Computed values

| crystal | symmetry | experiment | functional | remark | formation energy per atom [eV/atom] |
|---|---|---|---|---|---|
| GaB5N3As3 | Cm | - | DFT-PBEsol | - | -0.27 |
| beta-ZrSi | Cmcm | ZrSi (orthorhombic): formation enthalpy -0.768 eV/atom | DFT-HSE06 | - | -1.03 |
| Rh5Ag3 | Pmm2 | - | revTPSS | doubtful: it includes the strain energy of another functional's geometry | 0.29 |
| K3SiH7 | P4/mbm | - | PET-MAD-S 1.6 (machine-learned potential) | - | -0.23 |
| TiCu7 | P-6m2 | - | DFT-PBEsol | - | 0.03 |
| YCuAlGa | Cmc2_1 | - | DFT-r2SCAN | - | -0.53 |
| Sr4Ag4AsPBi2 | P3m1 | - | DFT-r2SCAN | - | -0.76 |
| Ru2Ni2Ge3Si | Pm | - | TPSS | doubtful: it includes the strain energy of another functional's geometry | -0.35 |